crystal & space group & functional & superconducting temperature at other mu star (0.10) [K] & superconducting temperature at other mu star (0.16) [K] \\
\hline
Ni$_{2}$Si (dinickel silicide) & P$\bar{6}$2m, hexagonal & r²SCAN & 0.00 & 0.00 \\
Ag2 Al7 Y3 & R$\bar{3}$m, rhombohedral & r²SCAN & 0.00 & 0.00 \\
SrGa$_{2}$ (strontium digallide) & P6/mmm, hexagonal & r²SCAN & 0.26 & 0.00 \\
Co1 P1 Ta4 & P4/mcc, tetragonal & PBEsol with spin–orbit coupling & 0.00 & 0.00 \\
Ag2 Ca1 & Imma, orthorhombic & r²SCAN & 0.00 & 0.00 \\
Br1 La5 Sb3 & P6$_{3}$/mcm, hexagonal & PBEsol with spin–orbit coupling & 0.00 & 0.00 \\
Al1 Si3 Sr2 & Imm2, orthorhombic & r²SCAN & 2.3 & 0.69 \\
P3 Ti5 & Pnma, orthorhombic & GGA-PBEsol & 4.1 & 1.6 \\
TaGa2Al & I-4m2 & r²SCAN & 0.00 & 0.00 \\
Al2 Ba1 Ir1 & Cmcm, orthorhombic & r²SCAN & 0.25 & 0.00 \\
Mo3 N1 Pd2 & P4$_{1}$32, cubic & r²SCAN & 0.00 & 0.00 \\
WP$_{2}$ (tungsten diphosphide) & C2/m, monoclinic & r²SCAN & 0.68 & 0.00 \\